Computed values

Crystal; Space group; Case; Theory; Result
Nb2SrKO6; Fm-3m; -; DFT-r2SCAN; magnetic moment 0.00 μB/atom
half-Heusler PdScSb; -; -; DFT-r2SCAN; ΔE_f -1.14 eV atom⁻¹
Sb2Br9; P-3m1; -; r2SCAN+rVV10; atomic volume 40.2 A^3/atom
niobium diboride (NbB2); I41/amd; -; DFT-r2SCAN; atomic volume 9.2 A^3/atom
GaBe3LiS5; P1; start: r²SCAN; G0W0@r2SCAN; "min. E_g^dir (G0W0, r2SCAN start) 5.42 eV; energy of the minimum direct gap above E_g in r²SCAN-based G₀W₀ 0.50 eV"
SnZnLa2O6; R-3; -; DFT-r2SCAN; atomic volume 13.0 A^3/atom
SnIr3Sc3P2; P-62m; -; phonons alone in r2SCAN, at 300 K; mean free path of conduction electrons at room temperature with the r2SCAN meta-GGA 6.0 nm
InAgRb2Br6; Fm-3m; -; r2SCAN+rVV10; magnetic moment 0.00 μB/atom